interstitial C near the interface of SiO2 on the polar faces of 4H-SiC, 6.1 Å into the 4H-SiC from interface 2, the C face, (000-1), of 4H-SiC against SiO2, bonded to 1 C + 2 Si at charge +2, bonded to 4 Si at charge -2
functional: HSE
remark: one site in one model; a lower state of another sort isn't counted; this method missed its lab check
ε_vert(+2 → +1) − E_VBM of 4H-SiC: 1.32 eV
Franck-Condon shift in the final state of the +2 → +1 charge transition: 0.51 eV
ε_vert(+1 → +2) − E_VBM of 4H-SiC: 0.31 eV
Franck-Condon shift in the final state of the +1 → +2 charge transition: 0.50 eV
mass-weighted distortion ΔQ (+2/+1): 1.0 amu^½ Å